Calculated properties

According to r2SCAN, N replacing P (site 1 of 5) in ordered In0.125Ga0.875P0.625As0.375 in Pm (1 out of 10) has a lattice constant a of 6.784 Å, a lattice constant b of 3.911 Å, a lattice constant c of 12.97 Å, a mean distance from the doped site to its 4 nearest neighbours of 2.103 Å and a change in volume per atom of -2.959 %. At the r2SCAN level, LaNiSiN in P4/nmm shows a lattice constant a of 3.827 Å and a lattice constant c of 8.325 Å. According to r2SCAN, Cs replacing Ba in BaRhIrSn2 in I-4m2 (1 out of 5) has a lattice constant a of 4.472 Å, a lattice constant c of 12.32 Å, a mean distance from the doped site to its 16 nearest neighbours of 3.719 Å and a change in volume per atom of 1.811 %. At the r2SCAN level, Sc6Zr2Ag in P-62m shows a lattice constant a of 8.515 Å, a lattice constant c of 3.326 Å, a density of 4.453 g/cm³, a mean distance to the nearest neighbour of 3.014 Å and a shortest distance between two atoms of 2.878 Å. At the r2SCAN level, K replacing Sr in SrAl4O7 in C2/c (1 out of 4) shows a lattice constant a of 13.07 Å, a lattice constant b of 9.142 Å, a lattice constant c of 5.526 Å, a mean distance from the doped site to its 7 nearest neighbours of 2.765 Å and a change in volume per atom of 1.303 %. According to r2SCAN, Cd3ZnTe4 in P-4m2 has a lattice constant a of 4.546 Å and a lattice constant c of 12.96 Å. According to r2SCAN, ordered Sn0.25Si1.25Ge0.5C in Pm has a lattice constant a of 6.091 Å, a lattice constant b of 3.240 Å and a lattice constant c of 8.543 Å. According to r2SCAN, AuAsTe4 in C2/m has a lattice constant a of 12.77 Å, a lattice constant b of 4.236 Å, a lattice constant c of 7.196 Å, a density of 8.025 g/cm³, a mean distance to the nearest neighbour of 2.863 Å and a β of the conventional cell of 123.7 °. According to r2SCAN, Zn substituting for Ge in GeSe2 in I-42d (1 in 10) has a lattice constant a of 5.785 Å, a lattice constant c of 9.828 Å, a mean distance from the doped site to its 4 nearest neighbours of 2.438 Å and a change in volume per atom of -2.829 %. At the r2SCAN level, Ta2InSe2S2 in Cm shows a lattice constant a of 6.809 Å, a lattice constant b of 16.05 Å and a lattice constant c of 3.424 Å. According to HSE06, Cs2HfF4Cl2 in C2/m has a lattice constant a of 13.32 Å, a lattice constant b of 6.533 Å and a lattice constant c of 5.536 Å. According to r2SCAN, S substituting for P in Al5PSb4 in Cm (1 in 5) has a lattice constant a of 7.370 Å, a lattice constant b of 21.32 Å, a lattice constant c of 4.310 Å, a mean distance from the doped site to its 4 nearest neighbours of 2.509 Å and a change in volume per atom of 0.159 %. At the r2SCAN level, As replacing Se (site 4 of 8) in ordered CuGa0.75Al0.25Se2 in P1 (1 out of 16) shows a lattice constant a of 5.602 Å, a lattice constant b of 6.818 Å, a lattice constant c of 10.46 Å, a mean distance from the doped site to its 4 nearest neighbours of 2.360 Å and a change in volume per atom of -0.005 %. According to r2SCAN, HfTiSi in P31m has a lattice constant a of 6.981 Å and a lattice constant c of 3.648 Å. At the HSE06 level, HgZn3SSe3 in Cm shows a lattice constant a of 13.48 Å, a lattice constant b of 4.049 Å, a lattice constant c of 7.062 Å, a density of 5.824 g/cm³, a mean distance to the nearest neighbour of 2.439 Å and a β of the conventional cell of 100.0 °. At the r2SCAN level, Ca replacing Mg (site 4 of 4) in ordered Ba0.75Sr0.25Mg2 in R3m (1 out of 32) shows a lattice constant a of 6.601 Å, a lattice constant c of 32.37 Å, a mean distance from the doped site to its 6 nearest neighbours of 3.419 Å and a change in volume per atom of 1.334 %.